Calculated properties

Task: estimate the r²SCAN result for Sn2GeSiO8 (Pmmm) (-1% biaxial strain in the (100) plane).
Answer: cell length a 3.023 Å, unit-cell edge length b 6.386 Å, lattice parameter c 6.409 Å, D$_{calc}$ 6.257 g/cc, average nearest-neighbor distance 1.899 Å and shortest Si–neighbor distance in the first coordination shell 1.881 Å

Q: What does revPBE give for La438 (I4/mmm) (remark: doubtful)?
A: The electronic DOS in a window of about ±0.4 eV centered on the Fermi energy is 0.293 states/eV per atom.

Task: estimate the PET-OMAD-S (machine-learned potential) result for Nb$_2$Ta$_2$HfC$_5$ (P1) (chemically ordered, P1).
Answer: mean atomic volume 11.2 Å³/atom

In the lab, AlP (zincblende, F-43m) shows a smallest direct gap of 3.62 eV (300 K, excitonic gap, photoluminescence).
Task: estimate the GW (G0W0 from PBEsol) result for 2H-aluminum phosphide.
Answer: calculated direct gap E$_g$,dir 3.326 eV

Q: What does HSE06@PBE give for ZrGeSi$_2$O$_8$ (C2) ((100) in-plane biaxial strain of -1.5%)?
A: The calculated direct gap E$_g$,dir is 6.354 eV.

Q: What does GGA-PBEsol give for anti-Ruddlesden-Popper Sr$_4$P$_2$O (I4/mmm) (remark: without LO-TO splitting)?
A: The maximum zone-center phonon frequency (no LO-TO splitting) is 380 cm-1.

Q: What does LDA give for SbB$_2$N$_3$ (C2/m)?
A: The electron band mass is 0.55 m_e.

Task: estimate the PET-OMat-S+D3(BJ) (machine-learned potential) result for MoSSe (P$\bar{6}$m2) (P$\bar{6}$m2 ordering, 30% unlike pairs).
Answer: relative energy vs. the P$\bar{6}$m2 ordering with 35% heteroatomic pairs 3.146 meV atom⁻¹

Task: estimate the GGA-PBEsol result for NbCoSn (F-43m) (+0.75% biaxial strain in the (001) plane).
Answer: lowest ω$_{opt}$(Γ) (< 0 if imaginary) 205.2 cm-1

Task: estimate the LDA result for FeCo$_2$Si (Fm$\bar{3}$m) (remark: doubtful).
Answer: electronic DOS in a window of about ±0.2 eV centered on the Fermi energy 1.207 states/eV per atom and electron spin polarization in an energy window around E$_F$ -64.37 %

Task: estimate the PET-OMat-S+D3(BJ) (machine-learned potential) result for indium monotelluride (P$\bar{6}$m2) (remark: without LO-TO splitting).
Answer: maximum zone-center phonon frequency (no LO-TO splitting) 201 cm-1

Task: estimate the PBE+D3 result for ZnMgO$_2$ (P3m1) (P3m1 ordering, 50% unlike pairs) (remark: doubtful: it includes the strain energy of another functional's geometry).
Answer: relative energy vs. the P3m1 ordering with 17% heteroatomic pairs -11.38 meV atom⁻¹

Task: estimate the revPBE+D3(BJ) result for a 2D form of CaH$_2$O$_2$ (under an in-plane biaxial strain of +1.5%).
Answer: conduction band minimum below the vacuum level 1.15 eV

Task: estimate the revPBE result for Mn3Zn (I4/mmm).
Answer: mean atomic volume 13.4 Å³/atom

Q: What does GFN1-xTB (tight binding) give for W$_3$MoS$_8$ (R3m) ((0001) in-plane biaxial strain of -0.75%)?
A: The total energy per atom referenced to zero strain is 1.366 meV atom⁻¹ and the mean in-plane stress σ$_∥$ (positive = tensile) is -1.746 GPa.

Task: estimate the GGA-PBEsol result for PZT 50/50 (P4mm).
Answer: mean atomic volume 13.4 Å³/atom